When Sm2ZnSi (P4/mmm) is calculated with DFT (LDA), the mean Fermi velocity is 0.525 10⁵ m/s, the spin polarisation near the Fermi level is 90.45 % and the largest spin moment on one atom is 5.598 μB.
When monoclinic Sn₃Te₄ (C2/m) is calculated with DFT (r2SCAN) (remark: doubtful), the formation energy is -0.23 eV/atom.
We ran DFT (r2SCAN) on tetragonal AgZrNO (P4/mmm) (at p = 10 GPa) and found that its lattice constant a is 3.283 Å, its lattice constant c is 4.370 Å, its density is 8.076 g/cm³, its mean distance to the nearest neighbour is 2.185 Å, its shortest distance from N to its first shell of neighbours is 2.185 Å and its longest distance from N to its first shell of neighbours is 2.322 Å.
We ran DFT (r2SCAN) on tetragonal Fe₃Pt₂Pd (P4/mmm) (FM configuration) and found that its theoretical band gap is 0.00 eV.
We ran hybrid DFT (HSE06) on monoclinic NiGeF₄ (C2/c) (at p = 3 GPa) and found that its lattice constant a is 6.896 Å, its lattice constant b is 10.79 Å, its lattice constant c is 4.997 Å, its density is 4.621 g/cm³, its mean distance to the nearest neighbour is 2.020 Å and its mean distance from the Ni site to its 6 nearest neighbours is 2.009 Å.
We ran DFT-PBEsol on trigonal CoNi₄Al₅ (P3m1) (under biaxial strain of -1.2% in the (0001) plane) and found that its net magnetic moment is 0.11 μB/atom.
We ran hybrid DFT (HSE06) on triclinic Fe₁₀CoNi (P1̄) and found that its density of states within about 0.4 eV of the Fermi level is 0.372 states/eV per atom, its spin polarisation near the Fermi level is -41.79 % and its largest spin moment on one atom is 3.121 μB.
When orthorhombic Ga₂AlN₂P (Imm2) (under biaxial strain of -0.5% in the (010) plane) is calculated with DFT-PBEsol, the volume is 13.6 Å³/atom.
We ran DFT (LDA) on 1T-VTe₂ (+3% equibiaxial strain in (0001), other strain components zero) and found that its density of states within about 0.2 eV of the Fermi level is 0.852 states/eV per atom, its mean Fermi velocity is 2.785 10⁵ m/s, its spin polarisation near the Fermi level is 0.07 % and its largest spin moment on one atom is 0.409 μB.
We ran AM05 on monoclinic Co₂Se₃ (P2₁/m) (uniaxial [001] strain of -0.5%) and found that its density of states within about 0.2 eV of the Fermi level is 0.764 states/eV per atom.
We ran HSE06+D3(BJ) on C6H2F4 (P21/c) (at 4 GPa) and found that its lowest optical phonon at the zone centre (negative if imaginary) is 51.22 cm⁻¹.
We ran BLYP+D3 on triclinic C₄H₈N₁₀S₈ (P1̄) and found that its theoretical band gap is 0.84 eV.
When trigonal TeSbCl (P3m1) is calculated with HSE06+D3, the density is 4.996 g/cm³, the mean distance to the nearest neighbour is 2.910 Å, the lattice constant a is 4.136 Å, the lattice constant c is 6.391 Å and the mean distance from the Sb site to its 6 nearest neighbours is 2.916 Å.
We ran DFT-PBEsol on triclinic Sc₂HfZr₂Co₂ (P1) (uniaxial ε_[100] = +2%, ε⊥ = 0) (remark: doubtful: the average over energy may be far from the value at the Fermi level itself, and can even change the other way) and found that its density of states within about 0.4 eV of the Fermi level is 1.148 states/eV per atom.
We ran DFT-PBEsol on tetragonal AuGa₂PSe₂ (I4̄m2) and found that its volume is 22.8 Å³/atom.
When C7H8N2O2 (Cc) is calculated with r2SCAN+D3(BJ), the hole mass (harmonic mean over directions) is 2.422 m_e.